Simulation summary

The reaction RuO4 → RuO3* + O* at a full inhibitor layer of butyl(dimethylamino)dimethylsilane (bound by SiMe2(nBu)(NMe2) → SiC8H20N* + ½ H2; 1.9 per nm²), less one molecule per cell, on pristine Ru(0001) (1.57 nm² cell) was studied in rev-vdW-DF2//r2SCAN+rVV10 (remark: not checked against measurements; its electronic state is in doubt), where its reaction energy (from the separated reactants to the adsorbed products) equals -4.74 eV.

Within rev-vdW-DF2, the reaction RhCl(PF3)* → RhCl* + PF3* on Rh(111) (remark: this method puts whole depositions too far uphill) is found to have a reaction energy (each species adsorbed separately) of 0.23 eV.

The reaction Ru(PhEt)(Et-chd) → Ru(PhEt)* + Et-chd (Ru(PhEt)(Et-chd) = (1-ethyl-1,4-cyclohexadiene)(ethylbenzene)ruthenium) at a full inhibitor layer of butylphosphonic acid (bound by BuPO3H2 + OH* → PC4H10O3* + H2O; 3.4 per nm²), less one molecule per cell, on amorphous SiO2 film surface with an areal OH density of 4.1/nm² (1.45 nm² cell) was studied in r2SCAN+rVV10 (remark: not checked against measurements; one patch of a glass that a learned potential made; the separated products may be too high; the slab has a lower form), where its reaction energy (from the separated reactants to the separated products) equals 2.34 eV.

dissociation of H from adsorbed SiH3OC(CH3)(CHC(CH3)(O)), leaving SiH2OC(CH3)(CHC(CH3)(O))* with H* also adsorbed, at Mo(321) was studied in r2SCAN+rVV10//rev-vdW-DF2 (remark: not checked against measurements; a lower, chelated state may have been missed), where its reaction energy (each species adsorbed separately) equals -1.53 eV.

Within HSE06-D3(BJ)//r2SCAN+rVV10, the reaction SiH2Cl* → SiH2* + Cl* (decomposition of an adsorbed fragment; the group's Cl moves to a surface Si atom that is three or more bonds from its site, and its Si atom bonds to a surface Si atom that is two bonds from its site) at the two atoms of one dimer (Si-SiH2Cl and Si-Cl) on otherwise clean Si(001)-2×1 with an in-plane strain of +1.5% (2.44 nm² cell) (remark: not checked against measurements; a bare dimer is flat rather than buckled in some state; on this stretched face a flat dimer may be lower) is found to have a reaction energy (to the product, at the best site found) of -0.83 eV.

the reaction CHNH2* → NH2* + CH* on Si/Ti-terminated C54-TiSi2(131) (axes a < b < c) was studied in RPBE//rev-vdW-DF2 (remark: not checked against measurements), where its reaction energy (each species adsorbed separately) equals -0.68 eV.

Within r2SCAN+rVV10//rev-vdW-DF2, the reaction Ir(acac)* + O* → Ir* + CH3C(O)2CHC(CH3)O* on Ir(111) (acac: acetylacetonate) (remark: this method puts whole depositions too far uphill) is found to have a reaction energy (each species adsorbed separately) of 0.72 eV.

Within rev-vdW-DF2, CH3N(CH3)CH2C(CH2)O(a) → CH3N(CH3)CHC(CH2)O(a) + H(a) on the Cu(111) facet (remark: not checked against measurements) is found to have a reaction energy (each species adsorbed separately) of 0.41 eV.

the reaction Co(EtCp)2* → Co(EtCp)* + (EtCp)* on Si-terminated CoSi2(111) was studied in rev-vdW-DF2 (remark: this method puts whole depositions too far uphill), where its reaction energy (each species adsorbed separately) equals -1.38 eV.